First-principles data

| compound | symmetry | system | method | remark | d(vac–In) for the 4 In atoms closest to the vacancy [Å] |
|---|---|---|---|---|---|
| zinc-blende InAs | F-43m | vacancy on As's site, charge +3 | PBEsol | a lower structure may have been missed; this charge state may not be the stable one | 3.23 |